Simulation summary

1. melt-quenched amorphous InGaZnO$_4$ (quench rate 270 K/ps), O atom (bonded to 2 In, 1 Ga and 1 Zn; 3.18 Å from the defect) at an O vacancy holding one H (charge -1; as H on metal; the missing O was bonded to 2 In, 1 Ga and 1 Zn; nearest metals Ga at 1.8 Å, Zn at 1.9 Å, In at 2.3 Å, In at 3.5 Å and In at 3.6 Å): LAK on r2SCAN geometries (remark: such values missed their lab check; a learned potential made the glass; metals trap two of the electrons, and in HSE06 such forms are almost never as stable as charge +1; includes a lasting rearrangement of the glass) ¹⁷O quadrupolar coupling constant C_Q 0.73 MHz
2. polar orthorhombic (Pca21) Hf$_{0.5}$Zr$_{0.5}$O$_2$ with Ge on 6.25% of the cation sites, (001) film, biaxial strain ε = -1%, one quasi-random cation arrangement in a Hf$_{15}$Zr$_{15}$Ge$_2$O$_{64}$ cell: r2SCAN+rVV10 volume per cation site 32.97 Å3, d$_{polar}$, anion average, referenced to fluorite sites 0.253 Å, average biaxial film stress σ$_f$ (compressive negative) -4.3 GPa
3. NH$_3$* + Br* → NH$_2$* + HBr* on Al-terminated Al$_3$Ta(110): optB88-vdW//rev-vdW-DF2 (remark: the same calculation in rev-vdW-DF2 missed its lab check; a lower minimum lies just before the saddle) activation barrier with respect to the separately adsorbed reactants 1.41 eV
4. nickel monosilicide (Pnma, no. 62), (101) slab, outer planes as cut: Si/Ni/Ni/Ni2 at depths of 0.0/0.1/0.2/1.6 Å, axes: 5.2 × 3.4 × 5.6 Å: optB88-vdW//rev-vdW-DF2 (remark: not checked against measurements) WF 4.79 eV [lab value: NiSi (Pnma): work function 4.84 eV (approximate value)]
5. LaAuBi$_2$ (P4/nmm, no. 129), cell and coordinates from the r²SCAN meta-GGA: HSE06 + Boltzmann transport with a constant mean free path (remark: the same calculation in r2SCAN missed its lab check; without dispersion, so weakly bound layers or chains may lie too far apart; may not be converged; so anisotropic that a polycrystal's value can lie far from the mean) Hall carrier density at 295 K from the absolute value of the average Hall coefficient 10.9 ×10²² cm⁻³, Hall mobility per nm of mean free path at 295 K 0.263 cm² V⁻¹ s⁻¹
6. wurtzite AlN doped with 41.7% Sc on the cation sites, single-domain, fully relaxed Al$_{28}$Sc$_{20}$N$_{48}$ supercell, one special quasi-random structure: PBEsol (remark: functionals disagree widely) d33,f (clamped film, along c) 22.38 pm/V
7. amorphous oxide with a metal composition of In:Ga:Zn = 3:1:2, O atom (bonded to 3 In and 1 Zn; to 2 In and 1 Zn without the defect; 2.96 Å from the defect) at interstitial H (charge -1; as H on metal; nearest metals In at 1.7 Å, In at 3.1 Å, In at 3.3 Å, Ga at 3.6 Å and Zn at 3.7 Å): HSE06 on r2SCAN geometries (remark: such values missed their lab check; a learned potential made the glass; usually not the lowest form at this charge) ¹⁷O quadrupolar coupling constant C_Q -3.58 MHz
8. splitting of adsorbed RuF into ruthenium and fluorine adatoms on the (0001) face of ruthenium already covered with 11.8 oxygen atoms per square nanometer, supercell area of 1.02 nm²: optB88-vdW//rev-vdW-DF2 (remark: the same calculation in rev-vdW-DF2 missed its lab check on clean surfaces' barriers; the top lies below the separated reactants or products) activation energy from the adsorbed reactant 0.93 eV, ΔE$_a$,app (covered − clean), with gas-phase reference states 0.90 eV
9. amorphous HfO2 with 6.7 OH per nm², reaction Ru(dmpd)2 → Ru(dmpd)* + dmpd* (Ru(dmpd)2 = bis(2,4-dimethylpentadienyl)ruthenium), 1.19 nm² cell, gas at 10 Pa: transition-state theory on HSE06-D3(BJ)//r2SCAN+rVV10 (remark: r2SCAN+rVV10 missed its lab check on sticking probabilities; a lower path may exist; crowded by its periodic images; one patch of a glass that a learned potential made; other bonds change too; the product can fall back, so it assumes a further step that takes 1 s; the saddle may be that of another motion; with estimated vibrations) log10 of net reaction events per site per second at 150 °C, disregarding competing reactions -30.3, log10 of net reaction events per site per second at 250 °C, disregarding competing reactions -24.6, log10 of net reaction events per site per second at 350 °C, disregarding competing reactions -21.6, log10 of net reaction events per site per second at 450 °C, disregarding competing reactions -20.6
10. Li$_2$PtH$_2$ (Immm, no. 71), r2SCAN-optimized geometry with lattice parameters a < b < c: LAK + Boltzmann transport with a constant mean free path (remark: the same calculation in r2SCAN missed its lab check; the mean Hall coefficient's sign depends on the scattering that is assumed; so anisotropic that a polycrystal's value can lie far from the mean; numerically unsure, as it hardly conducts in one direction) ordinary Hall coefficient for B ∥ a and ω$_{cτ}$ ≪ 1 at 295 K (R$_H$ < 0 for electrons) -7.40 ×10⁻¹⁰ m³/C, ordinary low-field Hall coefficient R$_H$ for B ∥ b at 295 K (negative for electrons) 2.87 ×10⁻¹⁰ m³/C, ordinary weak-field Hall coefficient at 295 K with the field along the c axis (negative for electron-like carriers) -0.008 ×10⁻¹⁰ m³/C, directional mean of the ordinary Hall coefficient for ω$_{cτ}$ ≪ 1 at 295 K (R$_H$ < 0 for electrons) -1.51 ×10⁻¹⁰ m³/C
11. ZnBr adsorbed on the W(110) surface: RPBE//rev-vdW-DF2 (remark: the same calculation in rev-vdW-DF2 missed its lab check; some starts fell apart, so it may be short-lived) formation energy w.r.t. Zn(s) + HBr(g) + H$_2$(g) -1.69 eV
12. Pt grown pseudomorphically on Al(110): RPBE (remark: the same calculation in r2SCAN+rVV10 missed its lab check on wetting; the first layer mixes with or tears the substrate; includes a change of the substrate itself) per-atom energy of deposited monolayer 1 relative to the unstrained bulk metal (negative if the film wets the substrate) -2.08 eV, surface energy change Δγ at 1 ML, with the film metal referenced to its bulk -2.85 J m-2, average energy per atom to desorb the whole first monolayer as free atoms 6.91 eV
13. zirconium monosilicide (Cmcm, no. 63): RPBE + defect scattering theory (remark: not checked against measurements; this defect holds the excess only above a site fraction of about 7e-11 at 400 °C) residual resistivity per at.% excess Si (dilute limit, off-center Si on the Zr site as the compensating defect) 32.7 μΩ cm
14. HF attack on the germanium model cluster Ge(OH)$_3$-GeH$_3$ with Ge–Ge bond rupture in aqueous solution, 3 additional explicit water molecules, 1 M etchant, associative mechanism: ωB97M-V/C-PCM//B3LYP-D4 (remark: this method missed its lab check; in ωB97M-V/SMD it lies below a neighboring minimum, so is no barrier from that side) relative Gibbs energy of TS1 (Ge-F bond forming and H transfer, 25 °C, separated reactants taken as zero) 37.2 kJ mol⁻¹, Gibbs free energy ΔG at 25 °C of the second transition state, in which the Ge–Ge bond breaks, referenced to infinitely separated reactants 155.3 kJ mol⁻¹, Gibbs free energy of TS3 (H transfer) relative to the separated reactants at 25 °C 143.5 kJ mol⁻¹
15. Rh on Mo's site in free-standing monolayer 2H-MoTe2: HSE06 (remark: a hybrid suits the metal reservoir poorly; a lower bound, as the guest's own compounds aren't counted; not checked against measurements) formation energy in charge state 0, Mo-rich conditions, with Rh in equilibrium with fcc Rh 0.86 eV, formation energy in charge state 0, Te-rich conditions, with Rh in equilibrium with fcc Rh -0.14 eV
16. β-gallia (C2/m, no. 12), Bi$_{Ga}$ center, ground-state structure at each charge state q: r2SCAN (remark: not checked against measurements) defect relaxation volume for q = 0 17.1 Å3, slope of the defect formation energy versus biaxial strain in the (001) plane (tensile positive) for charge state 0 -297 meV/%, formation energy change per unit tensile strain under [100] uniaxial stress, defect charge 0 -58 meV/%
17. sapphire (aluminium oxide), S$_{O}$ center, spin-polarized, total moment 1 μB at charge state +3 and 0 μB at charge state +2, not the lowest-energy structure but a metastable one at charge state +3: r2SCAN (remark: one charge is never the lowest (negative U); one charge would lose its carrier to a band; such barriers missed their lab check, and real ones can be far lower) hole capture barrier E$_b$ (classical, CCD, initial charge state q = +2) 0.43 eV
18. clean Si(001)-(2×1) capped with a single atomic layer of As, reaction P (adatom) + As (top layer) → P (top layer) + As (adatom) (incorporation of an adatom), 2.36 nm² supercell: r2SCAN+rVV10 mean P–host bond length (P as an adatom) 2.31 Å, mean P-host bond distance (P in the surface layer) 2.31 Å
19. amorphous In-Ga oxide (In:Ga = 1:1), O atom (bonded to 1 In and 2 Ga; 3.34 Å from the defect) at an O vacancy holding two H (charge +2; as one H on metal and a hydroxyl; the missing O was bonded to 2 In and 1 Ga; nearest metals Ga at 1.9 Å, In at 2.3 Å, In at 2.3 Å, Ga at 3.6 Å and In at 3.7 Å): r2SCAN (remark: not checked against measurements; a learned potential made the glass; without the cell's charged background, about 0.2 eV higher per unit of positive charge; with the core hole its sign may differ) initial-state O 1s core-level shift (CLS) from the mean O binding energy in the defect-free film 0.07 eV, initial-state O 1s core-level shift (CLS) from the same atom's binding energy in the pristine structure 0.06 eV
20. pair of (001) TiN electrodes separated by amorphous HfO$_2$ and amorphous SiO$_2$ (stack enriched in O by 1.7 atoms/nm²), O atom (bonded to 2 Hf at 1.97 Å with an angle of 157°; 3.2 Å from the defect's centre; 4.5 Å into the amorphous HfO2 from the electrode's outer plane) at Al on Hf's site (2.4 Å into the amorphous HfO2 from the electrode's outer plane) in a stack: PBEsol ΔSCF on r2SCAN geometries (remark: atoms' shifts narrowly missed their lab check; one small model of the interface; includes a wider rearrangement of the stack) O 1s core-level shift (CLS) referenced to the same atom in the defect-free cell -0.54 eV, initial-state part of the defect-induced O 1s BE shift (same atom, with vs. without the defect) -0.54 eV, final-state (screening) contribution to the O 1s binding energy shift relative to the same atom in the defect-free structure 0.00 eV
21. an isolated pair of neutral Al and K atoms, lowest electronic state found, the interaction energy over the bare nuclei's repulsion: scalar-relativistic r2SCAN (remark: not checked against measurements) screening function χ at an internuclear separation of 0.125 Å 0.431, screening function χ at an internuclear separation of 0.15 Å 0.377, screening function χ at an internuclear separation of 0.2 Å 0.290, screening function χ at an internuclear separation of 0.25 Å 0.228, screening function χ at an internuclear separation of 0.3 Å 0.185, screening function χ at an internuclear separation of 0.35 Å 0.156
22. MgAg2Zn (Fm-3m), averaged over orientations, single crystal with fully diffuse surfaces: r2SCAN+SOC + a Boltzmann size-effect model (remark: not checked against measurements; its bulk resistivity comes from a calculation that missed its lab check) electrical resistivity at T = 295 K for a square cross-section interconnect line with 5 nm width 22.0 μΩ cm, electrical resistivity at T = 295 K for a square cross-section interconnect line with 10 nm width 13.4 μΩ cm, electrical resistivity at T = 295 K for a square cross-section interconnect line with 20 nm width 9.01 μΩ cm, electrical resistivity at T = 295 K for a square cross-section interconnect line with 50 nm width 6.38 μΩ cm
23. dissociative electron attachment to gas-phase WOF$_4$(AsH$_3$) producing WOF$_4$⁻ and AsH$_3$: r2SCAN-D4//ωB97X-D3(BJ) (remark: not checked against measurements) thermochemical threshold at 0 K -1.71 eV
24. the reaction OCCHCO* → CHCO* + CO* on Co(0001): harmonic transition-state theory on RPBE//rev-vdW-DF2 lg(k$_{fwd}$/s⁻¹) at 200 °C 11.1, lg(k$_{fwd}$/s⁻¹) at 300 °C 11.5, lg(k$_{fwd}$/s⁻¹) at 400 °C 11.9, log10 of the backward rate constant in site⁻¹ s⁻¹ at 300 °C and unit coverages 1.7
25. carbon (Fd-3m, no. 227), under [111] uniaxial compressive stress: r2SCAN d(C–C) of the most stretched bond at a compressive strain of 10% 1.525 Å, d(C–C) of the most stretched bond at a compressive strain of 12% 1.523 Å, d(C–C) of the most stretched bond at a compressive strain of 14% 1.521 Å, d(C–C) of the most stretched bond at a compressive strain of 16% 1.520 Å, d(C–C) of the most stretched bond at a compressive strain of 18% 1.520 Å, d(C–C) of the most stretched bond at a compressive strain of 20% 1.522 Å
26. bare molybdenum(110), Mo(C6H6)2 adsorbed on a full inhibitor layer of aniline (bound by aniline → C6H6N* + ½ H2; 2.6 per nm²), less one molecule per cell,, surface cell area 1.54 nm²: rev-vdW-DF2//r2SCAN+rVV10 (remark: not checked against measurements; a structure isn't fully relaxed) molecular ΔE$_{ads}$ (negative for binding) -1.29 eV
27. scission of the bond to F in gaseous CF$_3$CF=CH$_2$ yielding CF$_3$CCH$_2$, parent molecule: 2,3,3,3-tetrafluoropropene: CCSD(T)//ωB97X-D3(BJ) (remark: not checked against measurements) bond dissociation energy (BDE) at 0 K 5.25 eV
28. scandium trialuminide (Pm-3m, no. 221), vacancy-mediated migration of Ir, Al-site substitutional–vacancy pair, vacancy also on the Al site: RPBE on r2SCAN geometries (remark: the same calculation in r2SCAN missed its lab check) Q at fixed vacancy concentration 1.77 eV
29. gas-phase dissociative electron attachment e⁻ + ScHEt2 → ScHEt⁻ + C2H5: ωB97M-V//ωB97X-D3(BJ) (remark: not checked against measurements; spin-contaminated) thermochemical threshold at 0 K 2.21 eV
30. dissociation of adsorbed SiHI$_2$ into SiI$_2$* and H* on Si-terminated t-MoSi$_2$(112) (tetragonal): harmonic transition-state theory on r2SCAN+rVV10//rev-vdW-DF2 (remark: the same calculation in rev-vdW-DF2 missed its lab check on barriers) lg(k$_{fwd}$/s⁻¹) at 200 °C 6.1, lg(k$_{fwd}$/s⁻¹) at 300 °C 7.2, lg(k$_{fwd}$/s⁻¹) at 400 °C 8.0
31. gas-phase reaction TiF4(py) → TiF4 + pyridine, py: pyridine: PBE0-D3(BJ) d(Ti-N) to the leaving ligand in the reactant 2.305 Å, total Wiberg-Mayer bond order to the leaving ligand 0.28, relaxed bond stiffness (inverse compliance) of the bond being cleaved 80 N/m, net Bader charge on the leaving group in the reactant 0.11 e, electronic dissociation energy to unrelaxed fragments 124 kJ mol⁻¹
32. H$_3$O⁺-promoted hydrolysis of the Si–N bond of the Si3N4 model cluster Si(NH$_2$)$_2$(OH)-N(SiH$_3$)$_2$ in water, 3 additional explicit water molecules, 1 M etchant, associative mechanism: PBE0-D3(BJ)/SMD//B3LYP-D4 (remark: this method missed its lab check) ΔG(INT3, adduct) vs. separated reactants at 25 °C -30.1 kJ mol⁻¹, ΔG(isolated reactants → TS4 with 3 H transfers) at 25 °C 5.4 kJ mol⁻¹, ΔG$_{IM4}$ relative to the sum of the isolated reactants (adduct, T = 25 °C) -38.6 kJ mol⁻¹, Gibbs energy change from the separated reactants to the fifth transition state (Si–N bond rupture) at 25 °C -26.7 kJ mol⁻¹, G(product complex) − G(separated reactants) at 25 °C -93.8 kJ mol⁻¹